Calculated properties

Ca3HMn4NaO23Si8 (space group P1) by r²SCAN+U => E_compound − E_competing phases 17 meV per atom
Cu5GaSe8Si2 (space group P1) by r²SCANh => E_compound − E_competing phases 34 meV per atom
CsF2NbO5W (space group P1) by r²SCAN+rVV10 => E_compound − E_competing phases 12 meV per atom
In2NaPb2Pd (space group Cmcm) by r²SCAN (remark: with spin-orbit coupling) => E_compound − E_competing phases 71 meV per atom
Ga3Rh10Ti7 (space group Cm) by r²SCAN => E_compound − E_competing phases 44 meV per atom, total DOS at the Fermi energy 0.65 per eV per atom
Ga2NiPt4 (space group Ibam) by r²SCAN => E_compound − E_competing phases 77 meV per atom, total DOS at the Fermi energy 0.42 per eV per atom
Al7As16CdGa7Pb (space group C2) by HSE => E_compound − E_competing phases 28 meV per atom
Au7Li16Na6 (space group Fm-3m) by r²SCAN => E_compound − E_competing phases 5 meV per atom, total DOS at the Fermi energy 0.30 per eV per atom
B6Dy5MoO18 (space group P-1) by r²SCAN => E_compound − E_competing phases 57 meV per atom
NaAgSc2O4 (space group P-3m1) by r²SCAN+rVV10 => E_compound − E_competing phases 1 meV per atom
F4SnZn (space group C2/c) by r²SCAN => E_compound − E_competing phases 23 meV per atom
AlO4V2 (space group Fd-3m) by r²SCAN => E_compound − E_competing phases -44 meV per atom
NbV2O6 (space group Pc) by r²SCAN+U => E_compound − E_competing phases 7 meV per atom
In12Mg2PSn10Te23 (space group Imm2) by r²SCAN+rVV10 => E_compound − E_competing phases 59 meV per atom, total DOS at the Fermi energy 0.33 per eV per atom
Hf24O64PbSi7 (space group P-42m) by r²SCAN => E_compound − E_competing phases 71 meV per atom, crystal binding energy relative to isolated atoms 7.36 eV/atom
Na5SrGeSb5(PO4)12 (space group P2/m) by r²SCAN => E_compound − E_competing phases 8 meV per atom
1T-titanium ditelluride (space group P-3m1) by r²SCAN+D4 => E_compound − E_competing phases -35 meV per atom
AgPdTe4 (space group P-3m1) by rev-vdW-DF2 => E_compound − E_competing phases 25 meV per atom, total DOS at the Fermi energy 0.69 per eV per atom
HfSiTe (space group I4/mmm) by r²SCAN+D4 (remark: with spin-orbit coupling) => E_compound − E_competing phases 71 meV per atom
Li9N30Ti20 (space group C2/m) by r²SCAN => E_compound − E_competing phases 38 meV per atom, total DOS at the Fermi energy 0.11 per eV per atom
As12BeCd7P4Si7Sn (space group P1) by B3LYP => E_compound − E_competing phases 42 meV per atom
BiO3Sb (space group P21/c) by r²SCAN (remark: with spin-orbit coupling) => E_compound − E_competing phases 71 meV per atom
BiHf23O48 (space group Imm2) by r²SCAN => E_compound − E_competing phases 56 meV per atom
ScGaTe2Se (space group Pnma) by r²SCAN => E_compound − E_competing phases 23 meV per atom